Q: What does HSE06 give for a Nb_Si center in 4H-silicon carbide (#186) (most stable geometry for each charge state) (remark: not checked against measurements)?
A: The lowest principal value of the force dipole tensor at defect charge q = -1, Fermi level at the top of the valence band (positive when it dilates the crystal) is 9.4 eV, the intermediate principal value of the elastic dipole tensor (positive = expansive) for charge state -1, Fermi level at the VBM is 16.2 eV and the P1 in the -1 charge state for EF = Ev (elastic dipole principal values ordered P1 ≥ P2 ≥ P3, positive for dilatation of the crystal) is 16.2 eV.

Task: estimate the r2SCAN result for the (F_O + B_Be) complex in wurtzite beryllia (#186) (most stable geometry for each charge state) (remark: not checked against measurements).
Answer: minimum principal component of the elastic dipole tensor for q = 0 (positive = expansive) -1.6 eV, second-largest principal component of the elastic dipole tensor for charge state 0 (positive if the defect expands the lattice) 4.1 eV and elastic dipole tensor, max. principal value (q = 0, > 0 for expansion) 19.8 eV

Q: What does r2SCAN give for the (Ta_Hf + Al_Hf) complex in ordered Hf0.5Zr0.5O2 (#7) (ordered alloy, ground-state structure in each charge state) (remark: the supercell may bias an open shell's anisotropy; not checked against measurements)?
A: The lowest principal value of the force dipole tensor at defect charge q = -1, Fermi level at the top of the valence band (positive when it dilates the crystal) is -8.7 eV, the intermediate principal value of the elastic dipole tensor (positive = expansive) for charge state -1, Fermi level at the VBM is -7.1 eV and the P1 in the -1 charge state for EF = Ev (elastic dipole principal values ordered P1 ≥ P2 ≥ P3, positive for dilatation of the crystal) is 1.7 eV.

Q: What does DD-r2SCAN give for the (Zn_Ga + Cd_Ga) complex in zincblende gallium(III) phosphide (#216) (most stable geometry for each charge state) (remark: not checked against measurements)?
A: The minimum principal component of the elastic dipole tensor for q = 0 (positive = expansive) is -4.5 eV, the second-largest principal component of the elastic dipole tensor for charge state 0 (positive if the defect expands the lattice) is 8.1 eV and the elastic dipole tensor, max. principal value (q = 0, > 0 for expansion) is 9.8 eV.